Calculated properties

Within r2SCAN+rVV10, the reaction Ge-O + H2O → Ge-OH + H-O of one molecule with one Ge-O bond in GeO₂ in non-crystalline form (at one 1.77 Å bond picked for a low transition state and for a low product, with the attacked Ge bonded to 4 O, and the leaving O to 2 Ge at an angle of 114° to the bond, before the molecule comes) (remark: a learned potential made the glass) is found to have a partial charge of the attacked germanium from Bader analysis of 2.50 e and a partial charge (Bader) on the leaving O of -1.21 e.